DFT results

Rb$_2$Te$_9$ (C2) by r2SCAN, of the electrons alone, at long wavelengths → optical birefringence 2.030, refractive index (RI) 4.122
Pt7Al (Fm-3m) by linear response in PBEsol → λ$_{ep}$ 0.46
MgBeCl$_4$ (Cmcm) by DFT (LDA) → TD-DFT reflectivity R at λ = 58.4 nm 8.5 %, TD-DFT reflectivity R at λ = 30.4 nm 0.31 %, inverse absorption coefficient α⁻¹ at 58.4 nm from time-dependent density functional theory 12.4 nm, inverse absorption coefficient α⁻¹ at 30.4 nm from time-dependent density functional theory 331.2 nm, absorption length ratio L$_{abs}$(30.4 nm)/L$_{abs}$(58.4 nm) 26.8
neodymium tantalate (P2$_1$/c) by DFT-HSE06 (remark: 4f levels left out) → calculated band gap 5.2 eV
PaTaMo$_2$ (Fm$\bar{3}$m) by DFT-PBEsol → formation energy 0.0 eV per atom
MgAl$_2$Ge$_3$ (P2/m), wavelength: 300, thickness: 10 by PBEsol, from the optical spectrum → conduction-electron plasma energy 9.98 eV
BaAlH5 (P21) by DFT-r2SCAN → calculated density 3.39 g cm⁻³, atomization energy per atom 2.91 eV per atom
LiCa$_2$C$_3$H (P4/mbm) by DFT-r2SCAN → calculated minimum vertical gap between the valence and conduction bands 1.91 eV